Simulation summary

KSnMoF₆ (potassium tin molybdenum fluoride) in P3 by r2SCAN+U -> electron effective mass 1.00 m_e